First-principles data

- transition state in the aqueous oxidation of the Ge-Ge bond of Ge(GeH3)3-GeH3 (a cluster model of germanium) by H2O2 with NH3, 3 further explicit waters, etchant at 1 mol/L, its parts already together, one-step oxidation; at this point: 2 Ge-O bonds form, Ge-Ge breaks, O-O breaks and H transfer: B3LYP-D4/C-PCM d(Ge–Ge) for the bond to the leaving group 2.605 Å, absolute value of the imaginary frequency 528 cm⁻¹, forming Ge–O bond distance 2.521 Å, angle of the bond being formed to the leaving-group bond 47 degrees
- second intermediate in the aqueous cleavage of the Ge-Ge bond of Ge(OH)2F-GeH3 (a cluster model of germanium) by F⁻, 3 further explicit waters, etchant at 1 mol/L, associative path; at this point: adduct: B3LYP-D4/C-PCM d(Ge–Ge) for the bond to the leaving group 2.462 Å
- second intermediate in the aqueous cleavage of the Ge-Ge bond of Ge(GeH3)(OH)2-GeH3 (a cluster model of germanium) by HF2⁻, 1 further explicit water, etchant at 1 mol/L, associative path; at this point: with the bond broken and a new group on the center: B3LYP-D4/C-PCM d(Ge–Ge) for the bond to the leaving group 3.927 Å, Ge-F bond length (entering group) 1.786 Å, bond angle between the newly attached and departing groups 158 degrees
- second transition state in the aqueous cleavage of the Ge-Ge bond of Ge(GeH3)(OH)F-GeH3 (a cluster model of germanium) by HF, 3 further explicit waters, etchant at 1 mol/L, associative path; at this point: Ge-Ge breaks: B3LYP-D4/C-PCM d(Ge–Ge) for the bond to the leaving group 3.680 Å, absolute value of the imaginary frequency 45 cm⁻¹
- TS-2 of aqueous OH⁻ attack cleaving the Ge–Ge bond in GeH2(GeH3)-GeH3, a germanium cluster model, no further explicit waters, etchant at 1 mol/L, associative path; at this point: Ge-Ge breaks: B3LYP-D4/C-PCM d(Ge–Ge) for the bond to the leaving group 2.802 Å, absolute value of the imaginary frequency 92 cm⁻¹
- first intermediate in the aqueous cleavage of the Ge-Ge bond of Ge(OGeH3)2(GeH3)-GeH3 (a cluster model of germanium under its native oxide) by HF2⁻, 3 further explicit waters, etchant at 1 mol/L, direct path with no adduct; at this point: with the bond broken and a new group on the center: B3LYP-D4/C-PCM d(Ge–Ge) for the bond to the leaving group 4.205 Å, Ge-F bond length (entering group) 1.801 Å, bond angle between the newly attached and departing groups 170 degrees
- first transition state in the aqueous cleavage of the Ge-Ge bond of Ge(GeH3)(OH)2-GeH3 (a cluster model of germanium) by OH⁻, 4 further explicit waters, etchant at 1 mol/L, associative path; at this point: Ge-O forms and H transfer: B3LYP-D4/C-PCM d(Ge–Ge) for the bond to the leaving group 2.437 Å, absolute value of the imaginary frequency 869 cm⁻¹, forming Ge–O bond distance 2.813 Å, angle of the bond being formed to the leaving-group bond 75 degrees
- transition state in the aqueous cleavage of the Ge-Ge bond of Ge(GeH3)3-GeH3 (a cluster model of germanium) by acid hydrolysis with H3O⁺, 3 further explicit waters, etchant at 1 mol/L, direct path with no adduct; at this point: Ge-O forms, Ge-Ge breaks and 2 H transfers: B3LYP-D4/C-PCM d(Ge–Ge) for the bond to the leaving group 2.707 Å, absolute value of the imaginary frequency 1223 cm⁻¹
- the second transition state in the aqueous cleavage of the Ge-Ge bond of GeH(GeH3)2-GeH3 (a cluster model of germanium) by water (helped by H3PO4), 3 further explicit waters, etchant at 1 mol/L, direct path with no adduct; at this point: H transfer: B3LYP-D4/C-PCM d(Ge–Ge) for the bond to the leaving group 4.233 Å, absolute value of the imaginary frequency 804 cm⁻¹